Calculated properties

| Compound | Space group | Case | Method | Remark | ¹⁷⁷Hf isotropic hyperfine parameter a_iso [MHz] | ¹⁷⁷Hf anisotropic hyperfine parameter b (A∥ = a + 2b) [MHz] |
|---|---|---|---|---|---|---|
| monoclinic HfO₂ | - | C-vacancy pair (CO–VO), charge -1, spin 1/2, on the O site with 4 Hf at a mean 2.20 Å and the O site with 3 Hf at a mean 2.08 Å, about C1 symmetry, nucleus: Hf with 6 O at 2.09 to 2.29 Å and 1 C at 2.17 Å, 6.12 Å from the atom with the most spin | HSE06 | hardly checked against measurements for such a metal; the orbital term is left out, and may be large; the isotropic part lacks core polarization | 28.3 | 1.34 |
| HfZrO₄ | Pc | Cu substituting for Hf (CuHf), polar orthorhombic phase, Hf and Zr in alternate (001) planes, charge +1, spin 2, about C1 symmetry, nucleus: Hf with 7 O at 2.09 to 2.21 Å, 3.82 Å from the atom with the most spin | PBEsol on HSE06 geometries | hardly checked against measurements for such a metal; this charge is never the stable one; a lower, rearranged state exists; not a gapped ground state in this method; the isotropic part lacks core polarization | -2.79 | -0.12 |
| HfSiO₄ | I4₁/amd | oxygen divacancy (VO–VO), charge -3, spin 1/2, about C1 symmetry, nucleus: Hf with 6 O at 2.19 to 2.68 Å and 1 Hf at 3.06 Å, with the most spin | PBEsol on HSE06 geometries | hardly checked against measurements for such a metal; the orbital term is left out, and may be large; the isotropic part lacks core polarization | -22.8 | -9.78 |